Within r2SCAN+rVV10, Ce1 O6 Sr2 Ta1 (C2/m) is found to have a mass density of 6.64 g/cm^3, a signed distance to the hull of all other phases (positive above) of 15 meV atom⁻¹ and a cohesive energy per atom of 6.78 eV/atom.
Within DFT-r2SCAN, B1 Hf4 N3 (Pm-3m) is found to have a mass density of 13.17 g/cm^3, a signed distance to the hull of all other phases (positive above) of 0 meV atom⁻¹, a cohesive energy per atom of 7.47 eV/atom and a N(EF) of 0.26 per eV per atom.
C15 YbNi2 was studied in DFT-r2SCAN, where its mass density equals 11.01 g/cm^3, its signed distance to the hull of all other phases (positive above) equals -35 meV atom⁻¹, its cohesive energy per atom equals 4.09 eV/atom and its N(EF) equals 1.66 per eV per atom.
Ti3C2 (C2/m) was studied in DFT-r2SCAN, where its mass density equals 4.61 g/cm^3, its cohesive energy per atom equals 6.69 eV/atom and its N(EF) equals 0.504 per eV per atom.
Cr2 Cu1 Ni1 O8 (C2/m) was studied in r2SCAN+U+rVV10, where its mass density equals 4.29 g/cm^3 and its signed distance to the hull of all other phases (positive above) equals 3 meV atom⁻¹.
Ho1 Ni2 Th1 (Amm2) was studied in DFT-r2SCAN, where its mass density equals 10.52 g/cm^3, its signed distance to the hull of all other phases (positive above) equals -17 meV atom⁻¹ and its N(EF) equals 0.94 per eV per atom.
C2 Gd1 Ni1 (Amm2) was studied in DFT-r2SCAN, where its mass density equals 8.01 g/cm^3, its signed distance to the hull of all other phases (positive above) equals -65 meV atom⁻¹, its cohesive energy per atom equals 6.36 eV/atom and its N(EF) equals 0.25 per eV per atom.
Within r2SCAN+rVV10, Al4 K1 Na3 Te6 (C2/m) is found to have a mass density of 3.78 g/cm^3, a signed distance to the hull of all other phases (positive above) of 12 meV atom⁻¹ and a cohesive energy per atom of 3.26 eV/atom.
Within r2SCAN+rVV10, K2PtCl6-type rubidium hexachlorotitanate(IV) is found to have a mass density of 3.00 g/cm^3, a signed distance to the hull of all other phases (positive above) of -123 meV atom⁻¹ and a cohesive energy per atom of 3.80 eV/atom. In the lab, it shows a density of 2.92 g/cm³ (298 K).
tellurobismuthite (bismuth(III) telluride) was studied in DFT-r2SCAN, where its mass density equals 7.29 g/cm^3, its signed distance to the hull of all other phases (positive above) equals -64 meV atom⁻¹ and its cohesive energy per atom equals 2.54 eV/atom. Experiment gives it a density of 7.7 g/cm³ (rhombohedral, 293 K) and a cohesive energy of 2.34 eV per atom (heats of formation).
SmAuCd (P-62m) was studied in DFT-r2SCAN, where its mass density equals 10.88 g/cm^3, its signed distance to the hull of all other phases (positive above) equals -42 meV atom⁻¹ and its N(EF) equals 0.74 per eV per atom.
Within DFT-r2SCAN, S3 Tb4 Te1 (P63/mmc) is found to have a mass density of 7.72 g/cm^3, a signed distance to the hull of all other phases (positive above) of 0 meV atom⁻¹ and a N(EF) of 0.32 per eV per atom.